First-principles data

- gas-phase dissociative electron attachment e⁻ + In(CH2SiMe3)Cl2 → In(CH2SiMe3)Cl + Cl⁻: r2SCAN-D4//ωB97X-D3(BJ) (remark: not checked against measurements) thermochemical threshold energy at 0 K 0.28 eV
- otherwise H-covered Si(001) with a (2×1) reconstruction, reaction SiH2Cl* + H* → SiH2* + HCl(g) (elimination from an adsorbed fragment; the group's Cl leaves with the other site's H, and its Si atom bonds to that site) at the two atoms of one dimer (Si-SiH2Cl and Si-H), slab model with a 2.36 nm² lateral cell: r2SCAN+rVV10 zero-point correction to the activation barrier (from the start of the path) -0.11 eV, zero-point correction to the reaction energy (to the separated products) -0.09 eV